Formula & Space group & Case & Functional & Remark & Result \\
\hline
ε-indium monoselenide & P6̄m2 & +2.4% uniaxial strain along [0001], other dimensions held & HSE06+D3 & - & mean distance to the nearest neighbour 2.642 Å; shortest distance from Se to its first shell of neighbours 2.642 Å; longest distance from Se to its first shell of neighbours 2.642 Å \\
ZrSiO4 & I-4 & on the lattice of TiSiO4 & HSE06 & - & mean distance to the nearest neighbour 1.669 Å; mean distance from the Zr site to its 4 nearest neighbours 1.939 Å \\
MgV2O6 & C2/m & +1.6% biaxial strain in the (001) plane, other dimensions held & r2SCAN & doubtful: this method may have relaxed the cell to another structure than the given one & mean distance to the nearest neighbour 1.736 Å; shortest distance from O to its first shell of neighbours 1.628 Å; longest distance from O to its first shell of neighbours 2.310 Å \\
NiSi2 & Fm-3m & +6.75% shear strain between [110] and [001] & r2SCAN & - & mean distance to the nearest neighbour 2.294 Å; shortest distance from Ni to its first shell of neighbours 2.294 Å; longest distance from Ni to its first shell of neighbours 2.368 Å \\
CaGe & Cmcm & +3% biaxial strain in the (001) plane, other dimensions held & r2SCAN & - & mean distance to the nearest neighbour 2.883 Å; shortest distance from Ge to its first shell of neighbours 2.605 Å; longest distance from Ge to its first shell of neighbours 2.605 Å \\
chalcopyrite CdSiAs2 & I-42d & +2% biaxial strain in the (100) plane, other dimensions held & HSE06 & - & mean distance to the nearest neighbour 2.467 Å; shortest distance from Cd to its first shell of neighbours 2.685 Å; longest distance from Cd to its first shell of neighbours 2.689 Å \\
LaIrPt & P6̄m2 & on the lattice of LaIrNi & r2SCAN & - & mean distance to the nearest neighbour 2.649 Å; mean distance from the Pt site to its 3 nearest neighbours 2.395 Å \\
RhNiCuSn & F-43m & on the lattice of RhNiCuGa & r2SCAN & - & mean distance to the nearest neighbour 2.517 Å; mean distance from the Sn site to its 8 nearest neighbours 2.517 Å \\